Computed values

1. MgLa3 (#139): r2SCAN meta-GGA unscreened plasma energy of the conduction electrons 3.89 eV, smallest eigenvalue of the unscreened plasma frequency tensor 3.82 eV, lowest plasmon excitation energy 10.01 eV, negative of the ratio of the real to the imaginary part of the permittivity at 633 nm 0.82, solar-weighted absorptance of an optically thick sample 29 %, T_vis of a 10 nm film 23 %
2. AlAg (#129): r2SCAN meta-GGA unscreened plasma energy of the conduction electrons 7.27 eV, smallest eigenvalue of the unscreened plasma frequency tensor 6.28 eV, lowest plasmon excitation energy 11.95 eV, negative of the ratio of the real to the imaginary part of the permittivity at 633 nm 0.71, solar-weighted absorptance of an optically thick sample 27 %, T_vis of a 10 nm film 20 %
3. Sn2Rh3Ca (#183): r2SCAN meta-GGA unscreened plasma energy of the conduction electrons 5.06 eV, smallest eigenvalue of the unscreened plasma frequency tensor 3.13 eV, lowest plasmon excitation energy 11.09 eV, negative of the ratio of the real to the imaginary part of the permittivity at 633 nm 0.67, solar-weighted absorptance of an optically thick sample 42 %, T_vis of a 10 nm film 40 %
4. Pt4PdSr2Ge3 (#115): r2SCAN meta-GGA unscreened plasma energy of the conduction electrons 4.30 eV, smallest eigenvalue of the unscreened plasma frequency tensor 3.16 eV, lowest plasmon excitation energy 13.98 eV, negative of the ratio of the real to the imaginary part of the permittivity at 633 nm 0.27, solar-weighted absorptance of an optically thick sample 40 %, T_vis of a 10 nm film 33 %
5. In12AgLa4 (#229): r2SCAN meta-GGA unscreened plasma energy of the conduction electrons 3.62 eV, lowest plasmon excitation energy 11.60 eV, negative of the ratio of the real to the imaginary part of the permittivity at 633 nm 0.76, solar-weighted absorptance of an optically thick sample 30 %, T_vis of a 10 nm film 23 %, ⟨ε2^inter⟩ (800–2500 nm) 59
6. CuPd6Mg5 (#71): r2SCAN meta-GGA unscreened plasma energy of the conduction electrons 6.31 eV, smallest eigenvalue of the unscreened plasma frequency tensor 4.99 eV, lowest plasmon excitation energy 13.68 eV, negative of the ratio of the real to the imaginary part of the permittivity at 633 nm 0.86, solar-weighted absorptance of an optically thick sample 29 %, T_vis of a 10 nm film 37 %
7. BaAgAl2 (Cmcm): r2SCAN meta-GGA unscreened plasma energy of the conduction electrons 4.07 eV, smallest eigenvalue of the unscreened plasma frequency tensor 3.28 eV, lowest plasmon excitation energy 9.95 eV, solar-weighted absorptance of an optically thick sample 46 %, T_vis of a 10 nm film 30 %, spectral width of the indefinite-permittivity range 0.00 eV
8. SrCo2B2 (I4/mmm): r2SCAN meta-GGA unscreened plasma energy of the conduction electrons 2.72 eV, smallest eigenvalue of the unscreened plasma frequency tensor 2.06 eV, lowest plasmon excitation energy 13.01 eV, solar-weighted absorptance of an optically thick sample 58 %, T_vis of a 10 nm film 43 %, spectral width of the indefinite-permittivity range 0.00 eV